Calculated properties

When BaMg5Ga2 (space group Immm, No. 71) is calculated with r2SCAN, the calculated bandgap energy is 0.0 eV.
When TlBa2NpO6 (space group C2/m, No. 12) is calculated with HSE06, the calculated bandgap energy is 2.2 eV.
We ran HSE06 on Cs2KTl3F6 (space group C2/m, No. 12) and found that its calculated bandgap energy is 4.6 eV.
We ran HSE06 on Sr2FeWO6 (strontium iron tungstate) (space group P-1, No. 2) and found that its calculated bandgap energy is 2.0 eV.
We ran r2SCAN+U on CaCrSiO5 (space group C2/c, No. 15) and found that its calculated bandgap energy is 0.2 eV.
We ran r2SCAN on Ca2PoF2 (space group I4/mmm, No. 139) and found that its calculated bandgap energy is 1.7 eV.
We ran HSE06 on Na6O(PO4)Br (space group F-43m, No. 216) and found that its calculated bandgap energy is 4.0 eV.
We ran HSE06 on CrF3·2H2O (space group P2_1/c, No. 14) and found that its calculated bandgap energy is 5.5 eV.
We ran HSE06 on PbBi2CdO6 (space group R3, No. 146) and found that its calculated bandgap energy is 2.9 eV.
We ran r2SCAN on Ag4Al (space group I4/m) and found that its calculated bandgap energy is 0.0 eV.
We ran r2SCAN on TlCuBr2F (space group P4/mmm, No. 123) and found that its calculated bandgap energy is 0.0 eV.
Measurements on CdTe (zinc blende, F-43m) find a band gap of 1.5 eV. When CdTe (cadmium telluride) (space group Pnma, No. 62) is calculated with HSE06, the calculated bandgap energy is 1.2 eV.
When NiRuP6 (space group C2/m, No. 12) is calculated with HSE06, the calculated bandgap energy is 0.0 eV.
We ran r2SCAN on PdAu5Bi4 (space group I4, No. 79) and found that its calculated bandgap energy is 0.0 eV.
When Na2CdSnO4 (space group P2/m, No. 10) is calculated with HSE06, the calculated bandgap energy is 2.8 eV.
We ran HSE06 on LiTlOs2O8 (space group C2/m, No. 12) and found that its calculated bandgap energy is 1.1 eV.